Simulation summary

Crystal	System	Method	Remark	Centroid of the minority-spin Mo d resonance in the conduction band, measured from the valence band maximum [eV]	Bottom of the minority-spin Mo d level in the conduction band above the valence band edge [eV]	top of the minority-spin Mo d-derived conduction-band states, measured from the valence band maximum [eV]	Occupancy f of the Mo-d level in the CB (minority spin) [%]	Fraction on the molybdenum atom of the minority-spin Mo d level in the conduction band [%]
Mo_Zn-doped MgZnO2 (Pmc21) at 12.5% site fraction, 2.6×10²¹ Mo/cm³	chemically ordered alloy, supercell of neutral dopants, lattice constants from undoped r2SCAN, m dopant site, SOC not included	LAK on r²SCAN geometries	not checked against measurements; the host is distorted throughout the cell; another form is close in energy, and other methods may prefer it; the valence band edge is ill-defined	5.20	4.07	8.06	0.0	58